{"formula": "La4Zr3O12 (031) surface", "sg": "P-1, #2", "case": "terminated by La4Zr3O12 over La4Zr3O12", "xc": "DFT (r2SCAN)", "surface energy per unit area [J/m²]": 1.06}
{"formula": "Ca4PdN2", "sg": "Cmcm", "xc": "r²SCAN with HSE06 band edges", "p-type pinning energy E_pin(p) − E_VBM [eV]": 0.55, "n-type Fermi-level limit below the conduction band edge [eV]": -0.32}